First-principles data

MoW3S5Se3 in P3m1 / r²SCAN+D3(BJ) (remark: without LO-TO splitting) / ω_max(Γ): 467 1/cm
ZnGePSb in Cm / vdW-DF-cx / average DOS within approximately ±0.4 eV of the Fermi level: 0.080 states/eV per atom
Sc2BiSe in R-3m, on the lattice of In2BiSe / rev-vdW-DF2 / average DOS within approximately ±0.2 eV of the Fermi level: 0.721 states/eV per atom / mean Fermi speed: 3.253 10⁵ m/s
Ga3InAs4 in Amm2 / r²SCAN / mean interatomic distance between gallium and its 4 nearest neighbouring atoms: 2.479 Å